Simulation summary

- Sr₂Bi₂Se₅ (P3̄m1): r²SCAN+rVV10 electron effective mass m* 0.24 m_e
- YGa2AlP4 (Pm): DFT (PBEsol) electron effective mass m* 0.12 m_e
- Pb₆SSe₂Te₃ (C2/m), (001) in-plane biaxial strain of +2.4%: DFT-LDA (remark: doubtful: the gap is so narrow that the bands may be inverted) electron effective mass m* 0.11 m_e
- Pb2P2O7 (P21/c), +1.5% biaxial strain in the (001) plane: DFT (PBE) (remark: doubtful) electron effective mass m* 0.79 m_e
- Zn6S5Se (P3m1), -1% biaxial strain in the (0001) plane: GLLB-SC electron effective mass m* 0.19 m_e
- Zn₄Te₃S (P4̄3m), -2.4% equibiaxial strain in (001), other strain components zero: DFT (PBE) electron effective mass m* 0.25 m_e
- CaGe6N8 (Imm2): GLLB-SC electron effective mass m* 0.72 m_e
- SnGeO₂ (P4/nmm), (001) in-plane biaxial strain of +0.8%: DFT-LDA electron effective mass m* 0.24 m_e
- ZnV2O6 (C2): DFT (PBEsol) (remark: doubtful) electron effective mass m* 3.55 m_e
- TiSn₃S₈ (R3̄m): DFT (PBEsol) electron effective mass m* 0.64 m_e
- Al₂AsSb (P3m1), +2% [0001] uniaxial strain, lateral dimensions fixed: PBE+D3(BJ) electron effective mass m* 0.10 m_e
- 1:2 ordered perovskite barium magnesium niobate, at a pressure of 5 GPa: GLLB-SC electron effective mass m* 0.88 m_e
- CdSnO₂ (Cmc2₁): rVV10 (remark: doubtful: the gap is so narrow that the bands may be inverted) electron effective mass m* 0.25 m_e
- lanthanum niobate (Pmc2₁): r2SCAN meta-GGA electron effective mass m* 1.91 m_e
- Ge₃SiO₈ (Immm), uniaxially strained by -3.6% along [100]: DFT-LDA electron effective mass m* 0.34 m_e
- Al₄TeSe₂S (P3m1): r2SCAN meta-GGA electron effective mass m* 0.68 m_e
- cinnabar mercuric telluride, (0001) in-plane biaxial strain of +1%: DFT (PBEsol) electron effective mass m* 0.51 m_e [observed: HgTe (F-43m): electron mass = 0.029 m_e (2e+15 carriers per cm³, bulk)]
- GeSiO₄ (P6₃), -1.5% equibiaxial strain in (0001), other strain components zero: DFT (PBE) electron effective mass m* 0.55 m_e
- YGaAl2O6 (R32): DFT (PBE) electron effective mass m* 0.36 m_e
- Sc₃BN₄ (Pm), at a pressure of 6 GPa: r2SCAN meta-GGA electron effective mass m* 0.86 m_e
- RbMgBO3 (P63/mmc): DFT (PBEsol) electron effective mass m* 0.41 m_e
- sodium tetrachloroindate (R3̄m), at a pressure of 1.5 GPa: DFT (PBEsol) electron effective mass m* 0.43 m_e
- matlockite (PbFCl), +3% equibiaxial strain in (001), other strain components zero: RPBE electron effective mass m* 0.50 m_e
- InCu₇O₄ (C2/m): r2SCAN meta-GGA electron effective mass m* 0.19 m_e
- In₈Te₂Se₅S, atomically thin sheet, uniaxially strained in-plane by +1.5%, normal to a shortest lattice vector: DFT (PBEsol) electron effective mass m* 0.17 m_e
- SnGeSi₂O₈ (Imm2), at a pressure of 15 GPa: DFT (PBE) electron effective mass m* 0.34 m_e
- SnSi₆C₇ (R3m): GFN1-xTB (tight binding) electron effective mass m* 0.77 m_e
- ScSn₂TaO₆ (Pmm2): DFT (PBEsol) electron effective mass m* 0.33 m_e
- Pb₄S₂SeTe (P2/m): optB88-vdW (remark: doubtful) electron effective mass m* 0.15 m_e
- Rh2O3(II)-type indium(III) oxide, (001) in-plane biaxial strain of +1.5%: SCAN electron effective mass m* 0.16 m_e [observed: unstrained In2O3 (cubic, Ia-3): electron mass = 0.3 m_e]
- cubic perovskite AlBiO₃: r2SCAN meta-GGA electron effective mass m* 0.21 m_e
- InScN₂ (R3m): r2SCAN meta-GGA electron effective mass m* 0.22 m_e